Relaxed structures from a DFT study of these cases:
- bis(N,N'-diisopropylacetamidinato)manganese adsorbed on a full inhibitor layer of aniline (bound by aniline → C6H6N* + ½ H2; 4.5 per nm²) on bare TiN(100)
- the reaction [C6H5N]H* + Mn(iPr-amd)2 → [C6H5N]Mn(iPr-amd)* + HiPr-amd (Mn(iPr-amd)2 = bis(N,N'-diisopropylacetamidinato)manganese) at a full inhibitor layer of aniline (bound by aniline → C6H6N* + ½ H2; 4.5 per nm²) on bare TiN(100)
- the reaction Mn(iPr-amd)2 → Mn(iPr-amd)* + iPr-amd* (Mn(iPr-amd)2 = bis(N,N'-diisopropylacetamidinato)manganese) at a full inhibitor layer of aniline (bound by aniline → C6H6N* + ½ H2; 4.5 per nm²) on bare TiN(100)
- bis(N,N'-diisopropylacetamidinato)manganese adsorbed on a full inhibitor layer of aniline (bound by aniline → C6H6N* + ½ H2; 4.5 per nm²), less one molecule per cell, on bare TiN(100)
- the reaction [C6H5N]H* + Mn(iPr-amd)2 → [C6H5N]Mn(iPr-amd)* + HiPr-amd (Mn(iPr-amd)2 = bis(N,N'-diisopropylacetamidinato)manganese) at a full inhibitor layer of aniline (bound by aniline → C6H6N* + ½ H2; 4.5 per nm²), less one molecule per cell, on bare TiN(100)
- the reaction Mn(iPr-amd)2 → Mn(iPr-amd)* + iPr-amd* (Mn(iPr-amd)2 = bis(N,N'-diisopropylacetamidinato)manganese) at a full inhibitor layer of aniline (bound by aniline → C6H6N* + ½ H2; 4.5 per nm²), less one molecule per cell, on bare TiN(100)

They can include metastable forms and reference structures, such as a clean host or a free molecule. Learned potentials proposed many of the starting structures, and made any amorphous part.

A slab (C64H82MnN92Ti80, net moment 5 μB), relaxed in r2SCAN+rVV10 with the first 80 atoms held:
319
Lattice="13.3585 0 0 0 13.3585 0 0 0 35" pbc="T T F"
N 0 0 6
N 6.679 0 6
Ti 4.676 0.668 6
Ti 11.355 0.668 6
N 2.672 1.336 6
N 9.351 1.336 6
Ti 0.668 2.004 6
Ti 7.347 2.004 6
N 5.343 2.672 6
N 12.023 2.672 6
Ti 3.34 3.34 6
Ti 10.019 3.34 6
N 1.336 4.008 6
N 8.015 4.008 6
Ti 6.011 4.676 6
Ti 12.691 4.676 6
N 4.008 5.343 6
N 10.687 5.343 6
Ti 2.004 6.011 6
Ti 8.683 6.011 6
N 0 6.679 6
N 6.679 6.679 6
Ti 4.676 7.347 6
Ti 11.355 7.347 6
N 2.672 8.015 6
N 9.351 8.015 6
Ti 0.668 8.683 6
Ti 7.347 8.683 6
N 5.343 9.351 6
N 12.023 9.351 6
Ti 3.34 10.019 6
Ti 10.019 10.019 6
N 1.336 10.687 6
N 8.015 10.687 6
Ti 6.011 11.355 6
Ti 12.691 11.355 6
N 4.008 12.023 6
N 10.687 12.023 6
Ti 2.004 12.691 6
Ti 8.683 12.691 6
Ti 0 0 8.112
Ti 6.679 0 8.112
N 4.676 0.668 8.112
N 11.355 0.668 8.112
Ti 2.672 1.336 8.112
Ti 9.351 1.336 8.112
N 0.668 2.004 8.112
N 7.347 2.004 8.112
Ti 5.343 2.672 8.112
Ti 12.023 2.672 8.112
N 3.34 3.34 8.112
N 10.019 3.34 8.112
Ti 1.336 4.008 8.112
Ti 8.015 4.008 8.112
N 6.011 4.676 8.112
N 12.691 4.676 8.112
Ti 4.008 5.343 8.112
Ti 10.687 5.343 8.112
N 2.004 6.011 8.112
N 8.683 6.011 8.112
Ti 0 6.679 8.112
Ti 6.679 6.679 8.112
N 4.676 7.347 8.112
N 11.355 7.347 8.112
Ti 2.672 8.015 8.112
Ti 9.351 8.015 8.112
N 0.668 8.683 8.112
N 7.347 8.683 8.112
Ti 5.343 9.351 8.112
Ti 12.023 9.351 8.112
N 3.34 10.019 8.112
N 10.019 10.019 8.112
Ti 1.336 10.687 8.112
Ti 8.015 10.687 8.112
N 6.011 11.355 8.112
N 12.691 11.355 8.112
Ti 4.008 12.023 8.112
Ti 10.687 12.023 8.112
N 2.004 12.691 8.112
N 8.683 12.691 8.112
Ti 11.38 0.65 10.223
Ti 4.702 0.652 10.219
N 2.679 1.33 10.238
N 9.358 1.329 10.237
Ti 0.67 2.002 10.23
Ti 7.35 2.003 10.231
N 5.338 2.678 10.241
N 12.018 2.677 10.241
Ti 3.312 3.356 10.222
Ti 9.991 3.354 10.221
Ti 6.056 4.687 10.229
Ti 12.736 4.685 10.228
N 4.007 5.343 10.248
N 10.687 5.343 10.249
Ti 1.962 6.006 10.222
Ti 8.641 6.004 10.22
Ti 4.697 7.331 10.223
Ti 11.379 7.331 10.221
N 2.678 8.009 10.238
N 9.358 8.009 10.237
Ti 0.672 8.683 10.233
Ti 7.35 8.683 10.231
N 5.338 9.357 10.241
N 12.018 9.357 10.242
Ti 3.31 10.032 10.223
Ti 9.991 10.035 10.223
Ti 6.057 11.366 10.229
Ti 12.736 11.366 10.231
N 4.008 12.022 10.248
Ti 1.96 12.683 10.221
Ti 8.64 12.683 10.222
N 6.677 0.006 10.259
N 13.357 0.006 10.26
N 1.339 4.002 10.254
N 8.018 4.001 10.255
N 6.676 6.686 10.257
N 13.356 6.686 10.258
N 1.338 10.681 10.256
N 8.018 10.681 10.255
N 10.687 12.022 10.25
Ti 2.668 1.343 12.222
Ti 9.342 1.341 12.224
Ti 5.353 2.665 12.224
Ti 12.031 2.662 12.223
Ti 4 5.346 12.238
Ti 10.681 5.345 12.238
Ti 2.659 8.021 12.232
Ti 9.343 8.021 12.223
Ti 5.353 9.343 12.223
Ti 12.033 9.342 12.225
Ti 4.002 12.025 12.237
Ti 10.681 12.025 12.241
N 4.646 0.669 12.324
N 11.327 0.668 12.328
N 0.672 2.006 12.33
N 7.351 2.007 12.331
N 3.361 3.33 12.339
N 10.042 3.33 12.332
N 6.006 4.679 12.34
N 12.684 4.677 12.338
N 2.015 6.015 12.323
N 8.696 6.016 12.322
N 4.645 7.348 12.326
N 11.325 7.348 12.327
N 0.67 8.686 12.332
N 7.35 8.686 12.33
N 3.362 10.014 12.331
N 10.04 10.011 12.337
N 6.004 11.359 12.344
N 12.687 11.359 12.346
N 2.017 12.695 12.328
N 8.694 12.696 12.326
Ti 1.369 3.999 12.534
Ti 8.052 4.003 12.533
Ti 6.651 6.667 12.516
Ti 13.33 6.665 12.515
Ti 1.371 10.685 12.542
Ti 8.048 10.683 12.537
Ti 6.648 13.347 12.523
Ti 13.334 13.348 12.527
H 9.543 1.746 14.426
H 9.511 8.43 14.442
H 3.027 8.526 14.36
N 6.572 0.181 14.489
N 13.278 0.189 14.495
H 2.736 1.71 14.508
N 8.134 4.045 14.495
N 1.426 4.065 14.494
N 13.26 6.837 14.483
N 6.592 6.855 14.481
N 1.448 10.697 14.51
N 8.107 10.728 14.501
H 11.889 4.532 14.611
H 5.188 4.568 14.599
H 5.101 11.291 14.64
H 11.865 11.274 14.619
H 0.466 1.001 14.776
H 7.138 0.983 14.764
H 7.755 4.934 14.819
H 1.052 4.97 14.78
H 0.451 7.646 14.771
H 7.135 7.67 14.762
H 7.717 11.615 14.818
H 1.037 11.557 14.869
C 2.546 8.683 15.324
C 9.152 2.027 15.403
C 9.127 8.717 15.42
C 2.441 2.086 15.486
C 5.264 5.103 15.541
C 11.901 5.102 15.535
C 1.788 9.853 15.536
C 11.899 11.834 15.549
C 8.463 3.246 15.557
C 1.775 3.323 15.59
C 5.98 6.315 15.589
C 12.593 6.329 15.576
C 8.434 9.935 15.568
C 5.193 11.839 15.574
C 5.938 13.035 15.603
C 12.626 13.04 15.597
H 3.424 6.912 16.148
H 9.979 0.278 16.315
H 9.95 6.971 16.339
C 2.848 7.805 16.356
H 3.321 0.407 16.481
C 9.461 1.214 16.483
C 9.435 7.909 16.503
C 2.808 1.353 16.605
H 4.251 3.575 16.638
H 10.882 3.582 16.64
H 10.827 10.341 16.641
C 4.755 4.53 16.698
C 11.356 4.554 16.688
H 4.16 10.343 16.703
C 4.687 11.288 16.745
C 11.335 11.294 16.698
C 6.081 0.327 16.846
C 12.711 0.344 16.84
C 6.109 6.947 16.841
C 12.642 7.009 16.808
H 6.615 1.269 16.883
H 13.249 1.285 16.899
C 8.133 3.624 16.877
C 1.488 3.785 16.894
H 6.628 7.897 16.897
H 13.135 7.973 16.853
C 1.401 10.126 16.869
C 8.101 10.318 16.887
H 7.624 4.569 17.037
H 0.979 4.737 17.01
H 7.587 11.261 17.042
H 0.842 11.034 17.075
C 2.439 8.087 17.653
C 9.118 1.605 17.772
C 9.095 8.307 17.791
C 2.538 1.844 17.879
C 4.918 5.152 17.931
C 11.436 5.226 17.903
C 12.072 6.465 17.944
C 1.73 9.261 17.899
C 11.439 11.954 17.917
C 8.461 2.821 17.955
C 1.867 3.059 18.008
C 5.597 6.368 17.988
C 8.434 9.522 17.969
C 4.882 11.919 17.969
C 5.571 13.129 18.005
C 12.124 13.166 17.972
H 2.684 7.409 18.46
H 9.36 0.968 18.614
H 9.338 7.674 18.635
H 2.852 1.287 18.752
H 4.526 4.69 18.829
H 11.002 4.792 18.796
H 10.994 11.526 18.808
H 5.718 0.289 18.947
H 12.208 0.342 18.911
H 5.731 6.876 18.934
H 12.112 7.027 18.869
H 1.418 9.492 18.912
H 4.505 11.472 18.88
H 1.449 12.932 18.924
H 8.192 3.148 18.954
H 1.644 3.453 18.994
H 8.163 9.853 18.966
H 2.391 11.562 19.531
H 0.779 6.196 19.713
C 1.546 12.219 19.742
H 12.045 9.134 19.788
H 0.638 11.608 19.765
H 4.658 9.189 19.927
H 3.9 6.894 20.255
H 2.285 5.682 20.477
H 0.471 1.251 20.602
C 1.325 6.159 20.659
H 5.958 8.278 20.718
H 10.593 8.752 20.732
C 4.943 8.661 20.84
C 11.657 8.993 20.8
H 2.647 0.151 21.047
H 12.329 6.963 20.987
C 3.951 7.543 21.141
C 1.725 12.904 21.088
C 1.49 7.54 21.233
H 0.75 5.53 21.342
H 11.762 9.943 21.332
C 0.545 0.477 21.371
N 2.662 8.149 21.397
H 12.976 13.257 21.372
C 12.433 7.905 21.542
N 0.464 8.291 21.632
H 4.946 9.379 21.665
H 5.388 6.239 22.129
N 1.849 11.859 22.08
H 0.638 0.965 22.342
C 4.415 6.698 22.326
Mn 1.739 9.796 22.307
H 3.697 5.905 22.544
H 10.797 7.429 22.899
C 11.857 7.69 22.941
H 2.857 0.733 23.108
H 4.502 7.325 23.217
C 2.301 12.023 23.321
H 12.393 6.894 23.462
H 11.963 8.607 23.528
C 2.738 13.344 23.889
N 2.357 10.879 24
H 3.684 13.24 24.421
H 2.002 0.356 24.606
H 4.298 9.378 25.069
H 2.721 8.636 25.366
C 2.692 10.791 25.403
C 3.383 9.457 25.658
H 3.388 11.593 25.687
H 0.735 10.122 26.018
H 0.937 11.875 26.091
C 1.437 10.921 26.268
H 3.635 9.336 26.713
H 1.679 10.85 27.331

A slab (C64H82MnN92Ti80, net moment 5 μB), relaxed in r2SCAN+rVV10 with the first 80 atoms held:
319
Lattice="13.3585 0 0 0 13.3585 0 0 0 35" pbc="T T F"
N 0 0 6
N 6.679 0 6
Ti 4.676 0.668 6
Ti 11.355 0.668 6
N 2.672 1.336 6
N 9.351 1.336 6
Ti 0.668 2.004 6
Ti 7.347 2.004 6
N 5.343 2.672 6
N 12.023 2.672 6
Ti 3.34 3.34 6
Ti 10.019 3.34 6
N 1.336 4.008 6
N 8.015 4.008 6
Ti 6.011 4.676 6
Ti 12.691 4.676 6
N 4.008 5.343 6
N 10.687 5.343 6
Ti 2.004 6.011 6
Ti 8.683 6.011 6
N 0 6.679 6
N 6.679 6.679 6
Ti 4.676 7.347 6
Ti 11.355 7.347 6
N 2.672 8.015 6
N 9.351 8.015 6
Ti 0.668 8.683 6
Ti 7.347 8.683 6
N 5.343 9.351 6
N 12.023 9.351 6
Ti 3.34 10.019 6
Ti 10.019 10.019 6
N 1.336 10.687 6
N 8.015 10.687 6
Ti 6.011 11.355 6
Ti 12.691 11.355 6
N 4.008 12.023 6
N 10.687 12.023 6
Ti 2.004 12.691 6
Ti 8.683 12.691 6
Ti 0 0 8.112
Ti 6.679 0 8.112
N 4.676 0.668 8.112
N 11.355 0.668 8.112
Ti 2.672 1.336 8.112
Ti 9.351 1.336 8.112
N 0.668 2.004 8.112
N 7.347 2.004 8.112
Ti 5.343 2.672 8.112
Ti 12.023 2.672 8.112
N 3.34 3.34 8.112
N 10.019 3.34 8.112
Ti 1.336 4.008 8.112
Ti 8.015 4.008 8.112
N 6.011 4.676 8.112
N 12.691 4.676 8.112
Ti 4.008 5.343 8.112
Ti 10.687 5.343 8.112
N 2.004 6.011 8.112
N 8.683 6.011 8.112
Ti 0 6.679 8.112
Ti 6.679 6.679 8.112
N 4.676 7.347 8.112
N 11.355 7.347 8.112
Ti 2.672 8.015 8.112
Ti 9.351 8.015 8.112
N 0.668 8.683 8.112
N 7.347 8.683 8.112
Ti 5.343 9.351 8.112
Ti 12.023 9.351 8.112
N 3.34 10.019 8.112
N 10.019 10.019 8.112
Ti 1.336 10.687 8.112
Ti 8.015 10.687 8.112
N 6.011 11.355 8.112
N 12.691 11.355 8.112
Ti 4.008 12.023 8.112
Ti 10.687 12.023 8.112
N 2.004 12.691 8.112
N 8.683 12.691 8.112
Ti 4.7 0.652 10.222
Ti 11.379 0.651 10.222
N 2.678 1.329 10.237
N 9.358 1.329 10.238
Ti 0.67 2.002 10.231
Ti 7.349 2.003 10.232
N 5.338 2.678 10.241
N 12.017 2.677 10.241
Ti 3.311 3.354 10.222
Ti 9.99 3.354 10.222
Ti 6.056 4.686 10.229
Ti 12.735 4.685 10.228
N 4.008 5.343 10.248
N 10.687 5.343 10.248
Ti 1.961 6.005 10.22
Ti 8.64 6.004 10.221
Ti 4.699 7.331 10.222
Ti 11.379 7.331 10.221
N 2.678 8.009 10.237
N 9.357 8.009 10.237
Ti 0.671 8.684 10.231
Ti 7.349 8.682 10.231
N 5.338 9.357 10.241
N 12.017 9.357 10.241
Ti 3.311 10.033 10.222
Ti 9.99 10.034 10.223
Ti 6.057 11.366 10.229
Ti 12.736 11.366 10.23
N 4.008 12.023 10.249
N 10.687 12.022 10.249
Ti 1.961 12.684 10.221
Ti 8.64 12.684 10.222
N 6.677 0.006 10.259
N 13.356 0.006 10.259
N 1.338 4.001 10.255
N 8.018 4.001 10.255
N 6.677 6.686 10.258
N 13.356 6.686 10.257
N 1.339 10.681 10.255
N 8.018 10.681 10.255
Ti 2.663 1.342 12.224
Ti 9.343 1.341 12.225
Ti 5.353 2.664 12.224
Ti 12.032 2.663 12.224
Ti 4 5.346 12.237
Ti 10.68 5.345 12.238
Ti 2.661 8.021 12.227
Ti 9.343 8.021 12.224
Ti 5.353 9.343 12.223
Ti 12.033 9.342 12.224
Ti 4.002 12.025 12.238
Ti 10.681 12.024 12.239
N 4.647 0.669 12.328
N 11.326 0.668 12.328
N 0.671 2.006 12.331
N 7.351 2.006 12.332
N 3.361 3.332 12.335
N 10.041 3.331 12.334
N 6.005 4.679 12.342
N 12.684 4.677 12.342
N 2.015 6.016 12.322
N 8.695 6.016 12.324
N 4.645 7.348 12.325
N 11.324 7.348 12.325
N 0.671 8.688 12.33
N 7.35 8.685 12.331
N 3.362 10.012 12.331
N 10.041 10.01 12.335
N 6.005 11.358 12.343
N 12.686 11.358 12.343
N 2.016 12.695 12.325
N 8.695 12.695 12.326
Ti 1.37 4.003 12.534
Ti 8.051 4.003 12.535
Ti 6.65 6.667 12.518
Ti 13.33 6.664 12.51
Ti 1.372 10.685 12.539
Ti 8.049 10.682 12.537
Ti 6.65 13.347 12.524
Ti 13.331 13.347 12.523
H 2.876 1.783 14.423
H 9.562 1.768 14.441
H 9.536 8.435 14.439
H 2.947 8.491 14.396
N 6.59 0.172 14.494
N 13.274 0.174 14.491
N 8.124 4.048 14.499
N 1.433 4.051 14.499
N 6.582 6.854 14.486
N 13.268 6.85 14.474
N 1.451 10.722 14.503
N 8.114 10.722 14.501
H 5.16 4.577 14.616
H 11.846 4.569 14.646
H 5.139 11.273 14.625
H 11.846 11.262 14.61
H 0.47 7.656 14.749
H 0.473 0.978 14.775
H 7.153 0.974 14.775
H 1.04 4.935 14.818
H 7.732 4.933 14.818
H 7.134 7.663 14.767
H 1.06 11.6 14.841
H 7.725 11.608 14.821
C 9.167 2.047 15.417
C 2.488 2.053 15.403
C 2.499 8.702 15.366
C 9.14 8.711 15.415
C 1.777 9.9 15.55
C 11.898 11.813 15.545
C 1.778 3.26 15.562
C 8.461 3.257 15.565
C 5.227 5.125 15.551
C 11.895 5.147 15.564
C 5.95 6.333 15.592
C 12.614 6.359 15.58
C 8.441 9.925 15.566
C 5.208 11.822 15.559
C 5.95 13.02 15.601
C 12.63 13.016 15.594
H 3.327 6.928 16.232
H 3.367 0.326 16.311
H 10.016 0.314 16.339
H 9.972 6.967 16.331
C 2.785 7.846 16.42
C 2.826 1.249 16.481
C 9.484 1.243 16.502
C 9.447 7.899 16.496
H 10.841 10.311 16.641
H 4.2 3.612 16.66
H 10.853 3.669 16.705
C 4.706 4.567 16.711
C 11.357 4.626 16.734
H 4.14 10.335 16.665
C 4.666 11.279 16.717
C 11.354 11.263 16.698
C 6.074 0.308 16.848
C 12.736 0.306 16.841
C 6.067 6.981 16.839
C 12.708 7.046 16.805
H 13.224 7.999 16.83
H 6.617 1.245 16.899
H 13.271 1.248 16.897
C 1.445 3.63 16.885
C 8.121 3.636 16.883
H 6.591 7.929 16.888
C 1.414 10.226 16.877
C 8.1 10.301 16.885
H 0.912 4.562 17.046
H 7.597 4.574 17.038
H 7.582 11.241 17.042
H 0.889 11.158 17.061
C 2.392 8.177 17.71
C 2.49 1.637 17.772
C 9.133 1.634 17.789
C 9.095 8.288 17.784
C 4.86 5.204 17.938
C 11.486 5.305 17.942
C 1.725 9.381 17.929
C 4.817 11.92 17.942
C 11.485 11.906 17.924
C 1.803 2.835 17.96
C 8.458 2.842 17.965
C 5.54 6.419 17.987
C 12.16 6.525 17.962
C 8.43 9.5 17.964
C 5.522 13.12 17.994
C 12.173 13.116 17.979
H 2.606 7.508 18.533
H 2.768 1.013 18.611
H 9.382 1.005 18.634
H 9.337 7.652 18.626
H 4.462 4.75 18.839
H 11.06 4.887 18.847
H 4.392 11.486 18.839
H 11.055 11.467 18.816
H 5.643 0.285 18.937
H 12.272 0.284 18.922
H 5.663 6.941 18.93
H 12.264 7.088 18.883
H 1.432 9.651 18.939
H 1.535 3.154 18.962
H 8.182 3.169 18.962
H 8.155 9.825 18.962
H 0.742 5.538 19.638
H 3.997 9.282 19.881
H 0.806 11.713 19.928
H 1.223 0.065 20.005
H 3.729 6.871 20.215
H 2.383 5.39 20.283
H 11.032 8.172 20.44
C 1.352 5.623 20.541
C 1.314 12.472 20.531
H 2.37 12.204 20.599
H 5.439 8.641 20.686
H 12.161 5.961 20.777
C 4.368 8.821 20.798
C 1.212 7.001 21.124
C 3.616 7.528 21.09
H 0.995 4.869 21.247
H 12.032 12.213 21.193
H 12.458 0.571 21.346
N 2.221 7.849 21.311
H 10.041 7.078 21.427
C 10.978 7.639 21.391
N 0.032 7.51 21.489
C 12.18 6.718 21.573
H 4.223 9.526 21.623
C 12.567 12.944 21.807
C 0.682 12.543 21.915
H 5.265 6.568 22.137
H 10.963 8.384 22.192
C 4.212 6.81 22.301
Mn 0.946 9.201 22.282
H 3.672 5.884 22.511
H 1.208 13.319 22.488
N 0.824 11.258 22.565
H 12.088 12.97 22.787
C 12.092 5.996 22.92
H 11.183 5.394 22.991
H 12.951 5.341 23.075
H 4.137 7.45 23.184
H 12.083 6.732 23.729
C 0.931 11.12 23.887
N 1.034 9.852 24.272
H 0.146 12.975 24.637
H 1.899 12.865 24.656
C 0.98 12.297 24.822
H 1.163 7.34 25.076
H 2.751 8.083 25.299
C 1.735 8.039 25.693
H 12.416 8.673 25.679
C 1.082 9.415 25.65
H 0.953 11.99 25.864
H 12.559 10.344 26.229
C 13.037 9.363 26.256
H 1.699 10.098 26.253
H 1.771 7.65 26.712
H 13.063 9.02 27.294

A slab (C58H76MnN91Ti80, net moment 5 μB), relaxed in r2SCAN+rVV10 with the first 80 atoms held:
306
Lattice="13.3585 0 0 0 13.3585 0 0 0 32.5" pbc="T T F"
N 0 0 6
N 6.679 0 6
Ti 4.676 0.668 6
Ti 11.355 0.668 6
N 2.672 1.336 6
N 9.351 1.336 6
Ti 0.668 2.004 6
Ti 7.347 2.004 6
N 5.343 2.672 6
N 12.023 2.672 6
Ti 3.34 3.34 6
Ti 10.019 3.34 6
N 1.336 4.008 6
N 8.015 4.008 6
Ti 6.011 4.676 6
Ti 12.691 4.676 6
N 4.008 5.343 6
N 10.687 5.343 6
Ti 2.004 6.011 6
Ti 8.683 6.011 6
N 0 6.679 6
N 6.679 6.679 6
Ti 4.676 7.347 6
Ti 11.355 7.347 6
N 2.672 8.015 6
N 9.351 8.015 6
Ti 0.668 8.683 6
Ti 7.347 8.683 6
N 5.343 9.351 6
N 12.023 9.351 6
Ti 3.34 10.019 6
Ti 10.019 10.019 6
N 1.336 10.687 6
N 8.015 10.687 6
Ti 6.011 11.355 6
Ti 12.691 11.355 6
N 4.008 12.023 6
N 10.687 12.023 6
Ti 2.004 12.691 6
Ti 8.683 12.691 6
Ti 0 0 8.112
Ti 6.679 0 8.112
N 4.676 0.668 8.112
N 11.355 0.668 8.112
Ti 2.672 1.336 8.112
Ti 9.351 1.336 8.112
N 0.668 2.004 8.112
N 7.347 2.004 8.112
Ti 5.343 2.672 8.112
Ti 12.023 2.672 8.112
N 3.34 3.34 8.112
N 10.019 3.34 8.112
Ti 1.336 4.008 8.112
Ti 8.015 4.008 8.112
N 6.011 4.676 8.112
N 12.691 4.676 8.112
Ti 4.008 5.343 8.112
Ti 10.687 5.343 8.112
N 2.004 6.011 8.112
N 8.683 6.011 8.112
Ti 0 6.679 8.112
Ti 6.679 6.679 8.112
N 4.676 7.347 8.112
N 11.355 7.347 8.112
Ti 2.672 8.015 8.112
Ti 9.351 8.015 8.112
N 0.668 8.683 8.112
N 7.347 8.683 8.112
Ti 5.343 9.351 8.112
Ti 12.023 9.351 8.112
N 3.34 10.019 8.112
N 10.019 10.019 8.112
Ti 1.336 10.687 8.112
Ti 8.015 10.687 8.112
N 6.011 11.355 8.112
N 12.691 11.355 8.112
Ti 4.008 12.023 8.112
Ti 10.687 12.023 8.112
N 2.004 12.691 8.112
N 8.683 12.691 8.112
N 13.355 0.005 10.246
Ti 4.688 0.651 10.228
Ti 11.364 0.669 10.239
N 9.354 1.331 10.237
Ti 0.673 2.021 10.22
Ti 7.355 2.004 10.228
N 5.342 2.676 10.243
Ti 3.322 3.345 10.227
Ti 10 3.357 10.233
Ti 6.056 4.691 10.228
Ti 12.722 4.679 10.238
N 4.011 5.344 10.248
Ti 1.966 6.014 10.225
Ti 8.648 5.998 10.227
Ti 4.702 7.334 10.223
Ti 11.385 7.324 10.221
N 2.681 8.011 10.246
N 9.358 8.007 10.238
Ti 0.672 8.675 10.22
Ti 7.348 8.679 10.229
N 5.337 9.357 10.24
N 12.014 9.353 10.236
Ti 3.309 10.034 10.237
Ti 9.983 10.035 10.218
Ti 12.73 11.349 10.223
Ti 6.052 11.36 10.228
N 10.686 12.024 10.243
Ti 1.981 12.689 10.234
Ti 8.641 12.682 10.215
N 6.673 0.006 10.253
N 2.676 1.332 10.25
N 12.019 2.679 10.253
N 1.342 4.012 10.251
N 8.02 4 10.259
N 10.689 5.341 10.25
N 0 6.68 10.255
N 6.681 6.685 10.261
N 1.337 10.683 10.253
N 8.015 10.68 10.251
N 4.009 12.021 10.253
Ti 9.348 1.34 12.232
Ti 5.346 2.662 12.224
Ti 4.019 5.349 12.239
Ti 2.665 8.013 12.247
Ti 9.352 8.022 12.213
Ti 5.353 9.344 12.223
Ti 12.031 9.359 12.22
Ti 10.679 12.026 12.224
N 4.646 0.671 12.326
Ti 2.646 1.357 12.28
N 0.659 2 12.266
N 7.35 1.998 12.313
Ti 12.05 2.652 12.275
N 3.368 3.34 12.341
N 10.036 3.332 12.348
N 6.01 4.681 12.346
N 12.683 4.678 12.343
Ti 10.691 5.329 12.26
N 2.018 6.027 12.346
N 8.704 6.014 12.333
N 4.66 7.352 12.342
N 11.342 7.363 12.323
N 0.668 8.666 12.288
N 7.358 8.68 12.32
N 10.028 10.017 12.348
N 6.008 11.345 12.328
N 12.669 11.358 12.349
Ti 3.988 12.032 12.261
N 2.008 12.686 12.329
N 8.691 12.701 12.32
Ti 13.346 13.341 12.298
N 11.34 0.662 12.362
Ti 1.395 4.054 12.432
N 3.349 10.022 12.362
Ti 8.033 3.992 12.526
Ti 6.666 6.675 12.509
Ti 13.319 6.699 12.523
Ti 1.343 10.674 12.482
Ti 8.046 10.669 12.55
Ti 6.66 13.335 12.475
H 10.603 6.416 14.342
N 6.504 0.089 14.445
H 9.564 1.759 14.426
N 1.061 10.505 14.446
N 7.983 3.917 14.502
N 1.446 4.048 14.508
N 13.267 6.723 14.509
N 6.708 6.876 14.503
H 3.223 8.934 14.49
N 8.019 10.768 14.5
H 4.892 4.898 14.567
H 0.778 4.785 14.73
H 9.982 8.938 14.718
H 0.233 11.016 14.726
H 5.034 11.22 14.723
H 7.428 11.58 14.71
H 7.093 0.853 14.771
H 7.49 4.74 14.842
H 7.349 7.617 14.781
C 1.824 1.711 14.917
H 2.9 1.879 14.944
C 0.96 2.839 14.875
H 0.791 7.016 14.926
C 13.28 0.221 15.044
C 1.306 0.425 15.009
C 12.93 2.622 15.121
H 1.972 12.932 15.054
C 12.438 1.337 15.186
C 11.054 6.01 15.245
H 12.862 12.596 15.216
H 12.272 3.478 15.255
C 2.549 8.806 15.336
C 5.487 13.238 15.348
H 11.385 1.185 15.371
C 9 1.88 15.35
C 1.407 9.626 15.431
C 4.758 12.032 15.392
C 8.235 3.049 15.527
C 5.099 5.359 15.529
C 12.429 6.211 15.474
C 6.061 6.389 15.612
C 9.605 9.322 15.664
C 8.583 10.292 15.658
H 9.163 5.445 16.044
H 9.678 0.012 16.165
C 10.222 5.514 16.24
C 5.178 0.868 16.302
H 5.721 1.807 16.273
H 3.834 7.408 16.311
C 9.134 0.932 16.358
C 2.933 7.994 16.398
C 3.826 11.81 16.404
H 3.702 4.107 16.545
H 3.324 10.853 16.459
C 0.642 9.539 16.614
C 4.453 4.881 16.66
C 12.924 5.849 16.746
H 13.094 10.132 16.696
C 7.73 3.278 16.829
H 10.971 8.154 16.826
H 0.622 5.986 16.947
C 6.359 6.895 16.898
C 10.177 8.891 16.854
C 8.149 10.787 16.909
H 7.352 11.525 16.927
H 7.175 4.191 17.021
H 7.101 7.683 16.992
C 4.231 0.643 17.282
C 3.55 12.789 17.349
H 1.893 2.585 17.525
C 10.728 5.154 17.482
C 8.568 1.147 17.607
C 2.192 7.957 17.571
C 12.089 5.333 17.722
C 1.034 8.731 17.663
H 13.251 1.256 17.786
C 7.898 2.349 17.838
H 11.776 12.605 17.841
C 4.754 5.399 17.916
H 0.141 12.167 17.867
H 4.027 1.415 18.012
C 5.715 6.405 18.021
C 9.742 9.396 18.075
C 8.719 10.343 18.089
H 2.812 12.62 18.125
H 10.073 4.757 18.246
H 8.663 0.402 18.386
H 2.511 7.333 18.396
C 12.699 12.657 18.426
H 0.65 3.271 18.548
C 1.674 2.9 18.551
H 0.423 8.696 18.558
C 13.078 0.74 18.74
H 12.505 5.075 18.69
H 7.473 2.55 18.816
H 2.342 3.718 18.808
H 4.249 5.035 18.802
H 11.041 1.498 18.861
H 5.962 6.819 18.993
H 10.191 9.053 18.999
H 8.359 10.739 19.032
H 3.441 10.465 19.184
H 12.544 12.099 19.355
N 0.937 0.734 19.528
C 11.943 1.453 19.477
C 1.824 1.726 19.478
H 4.21 2.928 19.465
H 12.227 2.474 19.741
H 4.808 9.456 19.658
C 4.201 10.314 19.955
H 4.836 11.202 19.982
H 5.47 0.943 20.164
N 2.866 1.534 20.286
H 11.711 0.92 20.403
C 3.96 2.469 20.434
H 1.851 9.015 20.475
C 5.189 1.698 20.901
H 3.196 7.957 20.938
Mn 2.048 13.1 20.995
H 6.038 2.366 21.061
H 2.729 4.142 21.085
C 2.626 8.846 21.226
C 3.532 10.076 21.301
C 3.613 3.59 21.415
H 4.442 4.294 21.522
N 2.785 11.266 21.667
H 4.969 1.187 21.843
H 4.324 9.883 22.041
H 2.135 8.646 22.179
H 3.39 3.164 22.396
C 2.349 11.509 22.905
N 1.689 12.658 23.008
H 0.66 1.701 23.37
H 12.409 13.054 23.374
H 3.259 9.784 23.835
C 2.603 10.612 24.085
H 12.868 11.563 24.201
C 12.936 12.652 24.242
C 1.036 13.114 24.214
C 1.119 1.276 24.268
H 2.159 1.604 24.3
H 1.663 10.206 24.466
H 3.058 11.182 24.897
H 0.599 1.672 25.142
H 1.54 12.713 25.105
H 12.427 12.995 25.146
